Computed values

- ordered W0.5Mo0.5O3, freestanding sheet: HSE06@PBE (remark: doubtful) conduction band minimum below the vacuum level 6.42 eV
- ordered W0.5Mo0.5Se2, freestanding sheet: HSE03 conduction band minimum below the vacuum level 3.76 eV
- ZrSnS2Se2, freestanding sheet: LAK (remark: doubtful) conduction band minimum below the vacuum level 6.17 eV
- InS, freestanding sheet: DFT (PBEsol) conduction band minimum below the vacuum level 4.49 eV
- ordered Hf0.5Zr0.5S2, freestanding sheet, +6% biaxial strain in its plane: MS2 conduction band minimum below the vacuum level 4.93 eV
- As2Br2ClI3, freestanding sheet: HSEsol (remark: doubtful) conduction band minimum below the vacuum level 4.00 eV
- Sn6MgZnO8, freestanding sheet, +2% biaxial strain in its plane: DFT (PBEsol) (remark: doubtful) conduction band minimum below the vacuum level 2.33 eV
- GaAlO3, freestanding sheet: DFT (PBEsol) (remark: doubtful) conduction band minimum below the vacuum level 6.94 eV
- MoTe2, freestanding sheet, +0.8% uniaxial strain in its plane, at right angles to a shortest lattice vector: DFT (PBEsol) conduction band minimum below the vacuum level 3.77 eV
- TiSSe, freestanding sheet, on the lattice of MoSSe: HSE06 hybrid DFT (remark: doubtful: this k-mesh is coarse for a metal) conduction band minimum below the vacuum level 5.49 eV
- SnSSe, freestanding sheet: HSEsol (remark: doubtful) conduction band minimum below the vacuum level 5.37 eV
- NbReS4, freestanding sheet, +4.8% biaxial strain in its plane: DFT (PBE) conduction band minimum below the vacuum level 5.16 eV
- CdSeMoO6, freestanding sheet, -3% biaxial strain in its plane: rSCAN conduction band minimum below the vacuum level 5.18 eV
- WMoS2Se2, freestanding sheet, +3.2% biaxial strain in its plane: DFT (PBEsol) (remark: doubtful) conduction band minimum below the vacuum level 4.25 eV
- GeSb2SeTe3, sheet, +2% biaxial strain in its plane: DFT (PBEsol) (remark: doubtful) conduction band minimum below the vacuum level 4.25 eV
- ZrSSe, freestanding sheet, on the lattice of PtSSe: DFT (PBE) (remark: doubtful) conduction band minimum below the vacuum level 5.31 eV